formula; system; functional; remark; result
Sb_4 on β-Si3N4(10-10) (4.5 NH2 nm⁻² and 4.5 NH nm⁻²); unreacted with the surface; r2SCAN+rVV10; this method missed its lab check; energy of the heaped or upright form relative to the flat-lying form -1.16 eV
freestanding (-111)-oriented monoclinic HfO2 (P21/c) thin film with a thickness of 6 cation layers; bare, doped with 2 Dy for Hf and 1 O vacancy per 44 Å² cell, dopants in the second cation layer; r2SCAN+rVV10; "not checked against measurements; includes a move of the O vacancy to the surface"; "mean doping-induced bond-vector change in cation layer 1 from the dopant-side face 0.80 Å; mean doping-induced bond-vector change in cation layer 2 from the dopant-side face 0.48 Å; mean doping-induced bond-vector change in cation layer 3 from the dopant-side face 0.23 Å; mean doping-induced bond-vector change in cation layer 4 from the dopant-side face 0.12 Å; mean doping-induced bond-vector change in cation layer 5 from the dopant-side face 0.06 Å; mean doping-induced bond-vector change in cation layer 6 from the dopant-side face 0.04 Å"
diffusion of the Si self-interstitial along the Σ9 (221)[1-10] symmetric tilt grain boundary in fluorite CoSi2; -; r²SCAN; "not checked against measurements; the defect's lowest form includes an antisite, and might come apart"; defect formation energy at the boundary minus that of the same defect in bulk CoSi2 -0.19 eV
amorphous InZnO_x (In/Zn = 2/1); "O atom (bonded to 3 In and 1 Zn; to 2 In and 1 Zn without the defect; 2.97 Å from the defect) at an O vacancy with one H 3.1 Å away (charge -1; as H on metal; the missing O was bonded to 3 In; the metals nearest to the vacant site are In at 1.5 Å, In at 2.1 Å, In at 2.4 Å, Zn at 2.4 Å and In at 3.6 Å)"; r²SCAN; "such values missed their lab check; a learned potential made the glass; it may ionize in a larger cell; metals trap two of the electrons, and in HSE06 such forms are almost never as stable as charge +1; includes a lasting rearrangement of the glass"; "NQCC C_Q for ¹⁷O -1.52 MHz; EFG asymmetry parameter η 0.55"